1. Ge2 S1 Se1, nanosheet: DFT (LDA) valence band maximum below the vacuum level 4.6 eV
2. monoclinic Cd1 Mg1 Te4 Zn2 (Cm), (0 1 0) slab, 4.4 Å film: LAK valence band maximum below the vacuum level 5.6 eV
3. Cu2ZrWO6 (R-3), (11-20) surface, 7.8 Å film: DFT-PBEsol valence band maximum below the vacuum level 5.6 eV
4. trigonal Mn1 S2 Zn1 (P3m1), (11-20) slab, 3.8 Å film: DFT-PBEsol (remark: not the ground state) valence band maximum below the vacuum level 5.2 eV
5. monoclinic O3 Si1 Zn1 (C2/m), (1 0 0) slab, 17.6 Å film: DFT (LDA) valence band maximum below the vacuum level 6.8 eV
6. AlN (F-43m), (110) surface, 6.2 Å film: SCAN valence band maximum below the vacuum level 6.0 eV [experiment: AlN (P63mc): ionisation energy 9.5 eV (air-exposed epitaxial film, unchanged after sputter and anneal, synchrotron ARUPS)]
7. monoclinic Hf1 O4 W1 (P21), (1 0 0) slab, 14.9 Å film: DFT-PBE valence band maximum below the vacuum level 4.4 eV
8. In4 S3 Te1, nanosheet: DFT-PBE (remark: doubtful) valence band maximum below the vacuum level 5.6 eV
9. monoclinic Ce1 Na2 Se4 Y1 (C2/m), (0 1 0) slab, 4.2 Å film: DFT-PBEsol valence band maximum below the vacuum level 3.3 eV
10. In4As3Sb (P3m1), (11-20) surface, 11.1 Å film: hybrid DFT (HSE06) valence band maximum below the vacuum level 5.2 eV
11. rhombohedral Au1 Ir1 Sn2 Zr2 (R3m), (11-20) slab, 4.5 Å film: DFT (LDA) valence band maximum below the vacuum level 4.4 eV
12. trigonal Cd2 Se1 Te1 (P3m1), (11-20) slab, 4.5 Å film: DFT-PBEsol valence band maximum below the vacuum level 5.7 eV